First-principles data

Compound  System  Theory  Remark  Stable charge with the Fermi level at the VBM of β-Ga2O3 [e]  Stable charge with the Fermi level at the CBM of β-Ga2O3 [e]
oxygen vacancy near the a-SiO<sub>2</sub>/β-Ga<sub>2</sub>O<sub>3</sub>(010) interface  0.9 Å from interface 1 on the β-Ga<sub>2</sub>O<sub>3</sub> side, 3-fold Ga-coordinated site  HSE06  one site in one model; shallow levels aren't counted  2  0.00